Calculated properties

PW91 predicts that yuanjiangite (AuSn) (uniaxially strained by -2% along [1-100]) has an electronic DOS in a window of about ±0.2 eV centered on the Fermi energy of 0.341 states/eV per atom and an average vF of 11.12 10⁵ m/s.
GGA-PBEsol gives CoNi3Cu2Sn2 (space group Pm) (+0.8% biaxial strain in the (010) plane) an electronic DOS in a window of about ±0.2 eV centered on the Fermi energy of 0.719 states/eV per atom, a spin polarization around the Fermi energy of -12.84 %, an E(ε) − E(0) of 1.270 meV per atom and an avg. in-plane stress (+ = tension) of 2.048 GPa.
GGA-PBE gives Pb2ZrNbO6 (space group Fm-3m) (+1.5% shear deformation between [110] and [001]) an electronic DOS in a window of about ±0.2 eV centered on the Fermi energy of 0.376 states/eV per atom, an E(ε) − E(0) of -0.123 meV per atom and a shear stress σs of 0.174 GPa.
r2SCAN meta-GGA gives ZrW2TiSi4 (space group Pm) (+1.5% (001) biaxial strain, out-of-plane dimension fixed) an electronic DOS in a window of about ±0.2 eV centered on the Fermi energy of 0.623 states/eV per atom.
DFT-LDA predicts that AgAuSn8 (space group C222) (at the lattice parameters of NiAuSn8) has an electronic DOS in a window of about ±0.2 eV centered on the Fermi energy of 0.423 states/eV per atom.
GGA-PBE predicts that Hf3Zr2N5 (space group Immm) has an electronic DOS in a window of about ±0.2 eV centered on the Fermi energy of 0.307 states/eV per atom.
DFT-LDA gives TaMoN2 (space group P-3m1) an electronic DOS in a window of about ±0.2 eV centered on the Fermi energy of 0.386 states/eV per atom and an average vF of 6.287 10⁵ m/s.
GGA-PBEsol predicts that MnIrB2P2 (space group P1) (remark: doubtful) has an electronic DOS in a window of about ±0.2 eV centered on the Fermi energy of 0.191 states/eV per atom.
GGA-PBE predicts that Ru2RhNi (space group P2/m) (at a pressure of 5 GPa) has an electronic DOS in a window of about ±0.2 eV centered on the Fermi energy of 1.284 states/eV per atom and an average vF of 3.662 10⁵ m/s.
GGA-PBE predicts that HgSbSe2 (space group R-3m) has an electronic DOS in a window of about ±0.2 eV centered on the Fermi energy of 0.514 states/eV per atom and an average vF of 6.711 10⁵ m/s.
PBEsol+D3(BJ) gives HgNO3 (space group R3m) an electronic DOS in a window of about ±0.2 eV centered on the Fermi energy of 0.239 states/eV per atom.
GGA-PBEsol gives BaIn4Sn3 (space group P4/mmm) an electronic DOS in a window of about ±0.2 eV centered on the Fermi energy of 0.564 states/eV per atom.
r2SCAN meta-GGA predicts that GeV4C4Sn (space group P3m1) (remark: doubtful) has an electronic DOS in a window of about ±0.2 eV centered on the Fermi energy of 0.382 states/eV per atom.
optB88-vdW gives TiNb2N3 (space group P-3m1) (at the lattice parameters of ZrNb2N3) an electronic DOS in a window of about ±0.2 eV centered on the Fermi energy of 0.530 states/eV per atom.
r2SCAN meta-GGA predicts that WSiC2 (space group P63mc) has an electronic DOS in a window of about ±0.2 eV centered on the Fermi energy of 0.319 states/eV per atom.
GGA-PBEsol predicts that Fe2SSe (space group P4/nmm) ((001) in-plane biaxial strain of +3%) (remark: doubtful) has an electronic DOS in a window of about ±0.2 eV centered on the Fermi energy of 0.635 states/eV per atom.